Simulation summary

tetragonal Fe4MnV5 [P4/mmm] by r²SCAN (remark: doubtful) → magnetization M 0.3 μB per atom
tetragonal CSe2 [P42/mnm], at 4.5 GPa by B3LYP → calculated E_gap 2.3 eV
tetragonal Ba2BiLuO6 [P4/mmm], P4/mmm order with 33% unlike pairs by MACE-MPA-0 (machine-learned potential) → V/N 16 Å³/atom
monoclinic Ag2CdGeSe3Te [Cm] by MACE-MPA-0+D3(BJ) (machine-learned potential) → bulk elastic modulus 42 GPa